When TiCo5As (P4/mmm) is calculated with DFT-r2SCAN (remark: doubtful), the energy of formation is -0.06 eV/atom.
We ran DFT-PBEsol on Pt4Co4Ga (I4/mmm) and found that its energy of formation is -0.17 eV/atom.
When V<sub>6</sub>CoPd (Pm-3, #200) is calculated with SevenNet-l3i5 (machine-learned potential), the energy of formation is -0.17 eV/atom.
When CrAuS2 (No. 13) is calculated with DFT-r2SCAN (remark: not the ground state), the energy of formation is -0.73 eV/atom.